{"formula": "regular Ge-Ge bond plus F near the nitrided-GeO2-on-Ge(001) interface", "case": "at a depth of 1.1 Å in the Ge from interface 2", "xc": "DFT-r2SCAN", "remark": "one site in one model; one charge is only metastable; the passivant doesn't stay bonded at the defect; the same calculation in HSE06 missed its lab check", "energy of the 0/-1 charge transition level above the valence-band maximum of germanium [eV]": -0.20}